r2SCAN+D3(BJ) gives Mg substituting for Cu in Cu2CdSnTe4 (I-42m) (1 in 8) (remark: doubtful: it includes the strain energy of another functional's geometry) a substitution energy E_sub of -1.0 eV. HSE gives a vanadium atom occupying a Mo lattice site in NbMoAlC (P6_3mc) (1 of 8 replaced) a substitution energy E_sub of -0.9 eV. HSE06+D3(BJ) gives Al_Se in AgSe2NbO7 (Cmcm) (1 of 8 replaced) a substitution energy E_sub of -3.3 eV. r²SCAN gives Cd_Zn in stannite Cu2ZnGeS4 (I-42m) (1 of 5 replaced) a substitution energy E_sub of 0.4 eV. r2SCAN+rVV10 predicts that N_C in MoMnGaC (P6_3mc) (1 of 8 replaced) (remark: doubtful: it includes the strain energy of another functional's geometry) has a substitution energy E_sub of -0.5 eV. TPSS gives Ti_Y in YFeAl4 (Pmma) (1 of 4 replaced) (remark: doubtful: it includes the strain energy of another functional's geometry) a substitution energy E_sub of 1.4 eV. HSE predicts that Ga_Sn in MgSnPAs (I2_12_12_1) (1 of 8 replaced) (remark: doubtful: it includes the strain energy of another functional's geometry) has a substitution energy E_sub of 0.7 eV. LDA gives Rh_Se in beta-GaSe (P6_3/mmc) (1 of 16 replaced) (remark: doubtful: it includes the strain energy of another functional's geometry) a substitution energy E_sub of 2.7 eV. GGA-PBEsol predicts that Cd substituting for Al in Mo3Al2C (P4132) (1 in 8) has a substitution energy E_sub of 0.9 eV. SOGGA predicts that Cd_Al (site 2 of 3) in ScGa3Al3N7 (Cm) (1 of 9 replaced) (remark: doubtful: it includes the strain energy of another functional's geometry) has a substitution energy E_sub of 5.5 eV. GGA-PBEsol gives Cd_Cr in Cr3Si (Pm-3n) (1 of 24 replaced) a substitution energy E_sub of 4.0 eV. GGA-PBEsol gives Lu substituting for Sn in IrSn (P-3m1) (1 in 18) a substitution energy E_sub of -0.7 eV. HSE gives P substituting for N (next to 2 In, 3 Sc and 1 Y) in Y3Sc2InN6 (Cm) (1 in 12) a substitution energy E_sub of 1.9 eV. r²SCAN gives Br_Cl in Sb4O5Cl2 (P2_1/c) (1 of 8 replaced) a substitution energy E_sub of 0.3 eV. r²SCAN predicts that In_Cd (site 1 of 5) in Cd5ZnS5Te (P3m1) (1 of 20 replaced) has a substitution energy E_sub of 1.0 eV. GGA-PBEsol gives Ga_Ge (site 1 of 2) in YGe2NbO8 (I-4m2) (1 of 8 replaced) a substitution energy E_sub of 1.6 eV. PET-OMAD-S (machine-learned potential) gives Sc substituting for La in La2RuPt3P4 (P-4m2) (1 in 8) a substitution energy E_sub of 1.1 eV. r2SCAN+SOC gives Sb_Al in fluorite-type PtAl2 (Fm-3m) (1 of 16 replaced) a substitution energy E_sub of 1.0 eV. BEEF-vdW gives Bi substituting for Sn in Au3SnSb2 (I4/mmm) (1 in 5) (remark: doubtful: it includes the strain energy of another functional's geometry) a substitution energy E_sub of 0.3 eV. HSE gives As_Te (4-fold site) in Cd3Hg3Se2Te4 (P1) (1 of 8 replaced) (remark: doubtful: it includes the strain energy of another functional's geometry) a substitution energy E_sub of 1.5 eV. GGA-PBEsol gives Si_Ge in TaGe2 (P3_212) (1 of 18 replaced) a substitution energy E_sub of -0.3 eV. r²SCAN predicts that Ga_Si in NbCoSi (P4/nmm) (1 of 8 replaced) has a substitution energy E_sub of 1.3 eV. r²SCAN predicts that Mg substituting for In (7-fold site) in Pt3In4 (R-3m) (1 in 16) has a substitution energy E_sub of -0.3 eV. MACE-MPA-0 (machine-learned potential) predicts that Al_Zn (6-fold site) in SrZn2 (P6_3/mmc) (1 of 24 replaced) has a substitution energy E_sub of -0.2 eV. MACE-MPA-0 (machine-learned potential) gives Zn_Cu in ZrCuGeAs (P4/nmm) (1 of 8 replaced) a substitution energy E_sub of 0.3 eV. GGA-PBEsol predicts that Au_Cd (next to 4 Se) in ordered Cd0.6Zn0.4Se0.4Te0.6 (Cm) (1 of 9 replaced) has a substitution energy E_sub of 1.9 eV. vdW-DF3-opt2 gives Cd_Ag in CaAgZnSi2 (I-4m2) (1 of 5 replaced) (remark: doubtful: it includes the strain energy of another functional's geometry) a substitution energy E_sub of 0.5 eV. r²SCAN gives Hf_Mo (site 2 of 2) in β′-MoO3 (P2_1/c) (1 of 8 replaced) (remark: doubtful) a substitution energy E_sub of -0.4 eV. GGA-PBEsol gives Fe_Co (next to 11 Co and 1 Si) in Co8Si (I4/mmm) (1 of 24 replaced) a substitution energy E_sub of 0.0 eV. PET-OMat-S (machine-learned potential) predicts that Zn_Al in WAl12 (Im-3) (1 of 24 replaced) has a substitution energy E_sub of 0.3 eV. MS1 gives N substituting for P (site 1 of 2) in Sc4P3Te (P63/mmc) (1 in 18) (remark: doubtful: it includes the strain energy of another functional's geometry) a substitution energy E_sub of 0.9 eV. SevenNet-l3i5 (machine-learned potential) predicts that Pt_Ti in α-Ti (1 of 36 replaced) has a substitution energy E_sub of -2.1 eV.